First-principles data

PET-OMat-S (machine-learned potential) run on TiZrCoSi2 [C2/m] finished: shear modulus (Hill average) = 90.84 GPa, Young's modulus (Hill average) = 228.4 GPa, Poisson's ratio (Hill average) = 0.257, longitudinal speed of sound in a polycrystal = 7.012 km/s, transverse speed of sound in a polycrystal = 4.010 km/s, elastic Debye temperature = 538.5 K
PBEsol run on MgZrCu4 [F-43m] finished: density of states within about 0.2 eV of the Fermi level = 0.445 states/eV per atom
HSE06 run on InNbP2O8 [C2/m], under 6 GPa finished: calculated smallest direct gap = 2.027 eV, median energy of the optical transitions = 7.758 eV
HSE06+BSE run on BaCdS2O8 [R-3] finished: binding energy of the lowest direct exciton = 1.062 eV, refractive index at 589 nm with excitons = 1.724
PET-OMat-S (machine-learned potential) run on Sc5Ag4Si [P4/mmm] (remark: without LO-TO splitting) finished: top optical phonon = 267 cm⁻¹
PBEsol run on TiAg6Al [Pmm2] finished: density = 9.221 g/cm³, mean distance to the nearest neighbour = 2.788 Å, lattice constant a = 4.695 Å, lattice constant b = 5.586 Å, lattice constant c = 4.958 Å, mean distance from the Ag site to its 12 nearest neighbours = 2.845 Å
r²SCAN run on Au8Zn2Al [C2/m] finished: volume = 17 Å³ per atom
PBEsol run on Zn3N2 (zinc nitride) [P-3m1] finished: density of states within about 0.2 eV of the Fermi level = 0.035 states/eV per atom
MS0 run on AlSBr [P21/m] (remark: doubtful: it includes the strain energy of another functional's geometry) finished: energy of formation = -1.3 eV per atom
LDA run on Ca3Al2S5Se [R3] (remark: doubtful: it includes the strain energy of another functional's geometry) finished: energy of formation = -1.7 eV per atom
HISS run on PbGa2Se2Te2 [Cccm] finished: volume = 29 Å³ per atom
rVV10 run on C8H6O4 [P-1] finished: lowest optical phonon at the zone centre (negative if imaginary) = 63.96 cm⁻¹
HSE06 run on BaPb5O6 [C2/m] finished: energy of formation = -1.2 eV per atom
PBEsol run on Hf3Ir [Pm-3n] finished: density of states within about 0.2 eV of the Fermi level = 1.152 states/eV per atom
PBEsol run on HgZn3S3Te [R3m], +0.8% biaxial strain in the (0001) plane finished: volume = 23 Å³ per atom
HSE06 run on HfTiN2O [I4mm] finished: volume = 15 Å³ per atom
LDA+SOC run on CrH3 (chromium trihydride) [Pm-3m] finished: density of states within about 0.2 eV of the Fermi level = 0.407 states/eV per atom, largest spin moment on one atom = 1.694 μB, largest orbital moment on one atom, in size = 0.006 μB
AM05 run on Hf3B2N [P-3m1], under uniaxial strain of -1.2% in the [0001] direction finished: density of states within about 0.2 eV of the Fermi level = 0.255 states/eV per atom
HSE06 run on RbIBr2 (rubidium dibromoiodide) [R-3m] finished: volume = 56 Å³ per atom
MACE-MPA-0 (machine-learned potential) run on AgMnTiS4 [Imma], +3% biaxial strain in the (001) plane finished: energy relative to the unstrained cell = 6.324 meV/atom, mean in-plane stress, positive in tension = 1.674 GPa
optB88-vdW run on C8H6S2 [P2_1/c] (remark: doubtful: it includes the strain energy of another functional's geometry) finished: energy of formation = 0.0 eV per atom
r2SCAN+rVV10 run on V2MoTe6 [P-1] (remark: doubtful) finished: density = 6.797 g/cm³, mean distance to the nearest neighbour = 2.666 Å, lattice constant a = 7.211 Å, lattice constant b = 8.043 Å, lattice constant c = 8.833 Å, mean distance from the Te site to its 3 nearest neighbours = 2.727 Å
SevenNet-l3i5 (machine-learned potential) run on MnAg5Al [P4/mmm] (remark: doubtful: it relaxed to a cell whose proportions differ from the given one's by over 8%) finished: volume = 18 Å³ per atom
r²SCAN run on AgIn5 [Cmmm], -0.8% isotropic strain within the (100) plane finished: lattice constant a = 4.593 Å, lattice constant b = 13.95 Å, lattice constant c = 4.525 Å, density = 7.812 g/cm³, mean distance to the nearest neighbour = 3.179 Å, shortest distance from Ag to its first shell of neighbours = 3.179 Å
r2SCAN+rVV10 run on Ga2Se2S [R3m] finished: lowest optical phonon at the zone centre (negative if imaginary) = 39.97 cm⁻¹
SevenNet-0 (machine-learned potential) run on CuMg5 [P4/mmm] finished: shear modulus (Hill average) = 13.28 GPa, Young's modulus (Hill average) = 36.33 GPa, elastic constant C11 = 62.36 GPa, elastic constant C12 = 37.87 GPa, elastic constant C13 = 39.17 GPa, elastic constant C33 = 54.70 GPa
r2SCAN+rVV10 run on Ti2TaVN2 [P4mm] finished: volume = 12 Å³ per atom
HISS run on MnFe2Co4Pt2 [P3m1] finished: calculated band gap = 0.0 eV
PBEsol run on Y3Al3In2N8 [P2/m] finished: mean electron mass = 0.68 electron masses
PBEsol run on ZnSnH6 [R-3] finished: density = 3.380 g/cm³, mean distance to the nearest neighbour = 1.764 Å, lattice constant a = 5.079 Å, lattice constant c = 12.54 Å, mean distance from the H site to its 2 nearest neighbours = 1.811 Å
r²SCAN run on YFe2CoC [P4/mmm] finished: density = 6.879 g/cm³, mean distance to the nearest neighbour = 2.177 Å, lattice constant a = 4.005 Å, lattice constant c = 4.087 Å, mean distance from the Y site to its 12 nearest neighbours = 2.851 Å
r²SCAN run on V2Ti3Si4 [P2_1/c], +0.75% isotropic strain within the (001) plane finished: lattice constant a = 6.619 Å, lattice constant b = 6.644 Å, lattice constant c = 6.310 Å, density = 4.544 g/cm³, mean distance to the nearest neighbour = 2.465 Å, shortest distance from V to its first shell of neighbours = 2.560 Å